Calculated properties

crystal  symmetry  theory  result
C2H8I3NSn  No. 33  HSE06 hybrid DFT  calculated E_g (direct) 3.25 eV; calculated fundamental gap including spin–orbit effects 3.16 eV; calculated direct band gap with SOC 3.16 eV
SrY2AgAu2In3  No. 38  r2SCAN meta-GGA  Sr 4d partial density of states at the Fermi level per eV per Sr atom 0.41; Y 4d partial density of states at the Fermi level per eV per Y atom 0.63; Ag 4d partial density of states at the Fermi level per eV per Ag atom 0.041; Au 5d partial density of states at the Fermi level per eV per Au atom 0.055; In 5s partial density of states at the Fermi level per eV per In atom 0.033; In 5p partial density of states at the Fermi level per eV per In atom 0.36